Simulation summary

| Formula | Symmetry | Case | Functional | Remark | Total magnetic moment per cell [μ_B] | Maximum site-projected spin moment [μ_B] |
|---|---|---|---|---|---|---|
| 2H-WSe₂ | - | Br_{Se} center, 1 out of 16 | optB88-vdW | doubtful | 0.035 | 0.009 |
| alpha-V₂Pb₃O₈ | C2, #5 | Al_{Pb} center (8-fold site), 1 out of 6 | DFT-PBEsol | - | 1 | 0.322 |
| CuAu-I Al₀.₅Ga₀.₅As | - | V_{Al}⁰ center, cell size N_atoms = 32 | DFT-PBE | doubtful: the moment doesn't fit the electron count, so bands are partly filled on this k-mesh | 1.888 | 0.123 |
| theta-Al₂O₃ | - | V_{Al}⁰ center (6-fold site), cell size N_atoms = 30 | DFT-r2SCAN | - | 3 | 0.523 |
| Cs2MnTe2 | C2/c | Fe substituting for Mn, 1 in 6 | DFT-r2SCAN | - | 1 | 4.350 |
| monoclinic ordered Sc₀.₁₂₅Ga₀.₁₂₅Al₀.₇₅N | C2/m, #12 | C_{N} center (next to 4 Al and 2 Ga), C doping level: 4.17% | DFT-PBEsol | doubtful: the moment doesn't fit the electron count, so bands are partly filled on this k-mesh | 0.850 | 0.161 |
| rhombohedral Al₂NP | R3m, #160 | V_{N}⁰ center, cell size N_atoms = 28 | SCAN | doubtful: the moment doesn't fit the electron count, so bands are partly filled on this k-mesh | 1.444 | 0.076 |
| trigonal ordered Cd₀.₅Zn₀.₅O | P3m1, #156 | V_{Zn}⁰ center (site 2 of 2), cell size N_atoms = 32 | DFT-PBE | doubtful: the moment doesn't fit the electron count, so bands are partly filled on this k-mesh | 1.875 | 0.288 |